Computed values

compound, symmetry, system, functional, remark, result
SnGe5, P3m1, "neutral tin-on-germanium antisite (Sn_Ge) (site 2 of 5), 24-atom cell", LAK, -, electronic density of states near the Fermi level (within about 0.4 eV) 0.031 states/eV per atom
VFeN2, P-4m2, "tungsten-for-vanadium substitution (W_V), 1 in 8", GGA-PBEsol, -, electronic density of states near the Fermi level (within about 0.4 eV) 0.817 states/eV per atom; spin polarisation of the electronic states near the Fermi level -2.07 %; maximum local spin moment 0.250 Bohr magnetons
Au6InSn, P4/mmm, -, GGA-PBEsol, -, electronic density of states near the Fermi level (within about 0.4 eV) 0.324 states/eV per atom
Pd5Al3, Pbam, "neutral palladium vacancy (V_Pd) (next to 5 Al and 7 Pd), 32-atom cell", GGA-PBEsol, -, electronic density of states near the Fermi level (within about 0.4 eV) 0.325 states/eV per atom
Hf2TiNiSi8, Pm, "neutral hafnium self-interstitial (Hf_i), 24-atom cell", LAK, -, electronic density of states near the Fermi level (within about 0.4 eV) 0.339 states/eV per atom
LuAl3, P63/mmc, "Zn substituting for Al, 1 in 18", r2SCAN meta-GGA, -, electronic density of states near the Fermi level (within about 0.4 eV) 0.339 states/eV per atom
Sr2Sc2CAs2, P-6m2, -, DFT-LDA, -, electronic density of states near the Fermi level (within about 0.4 eV) 0.388 states/eV per atom
Ba2FeNiF8, Cm, -, GGA-PBE, doubtful, electronic density of states near the Fermi level (within about 0.4 eV) 0.286 states/eV per atom; spin polarisation of the electronic states near the Fermi level -100 %